tetragonal Rb2BaU2O7 (rubidium barium uranium oxide) (space group I4/mmm, #139)
functional: r²SCAN+U
mean electron effective mass: 4.30 m_e

Cs2Li2TiSe4 (space group C222)
functional: r²SCAN+rVV10
mean electron effective mass: 1.90 m_e

Rb3Nd2DySe6 (space group C2/m)
functional: r²SCAN+rVV10
mean electron effective mass: 0.53 m_e

monoclinic Cs2DyTmSe4 (cesium dysprosium thulium selenide) (space group P2/m, #10)
functional: r²SCAN+rVV10
mean electron effective mass: 0.45 m_e

monoclinic TlRhF5 (thallium rhodium fluoride) (space group C2/c, #15)
functional: r²SCAN
mean electron effective mass: 35.00 m_e

monoclinic LiUI6 (lithium uranium iodide) (space group C2, #5)
functional: r²SCAN+rVV10
mean electron effective mass: 11.00 m_e

Dy2O2Te (space group I4/mmm)
functional: r²SCAN
mean electron effective mass: 1.70 m_e

rhombohedral Pb4InSb3O13 (space group R3m, #160)
functional: r²SCAN
mean electron effective mass: 0.32 m_e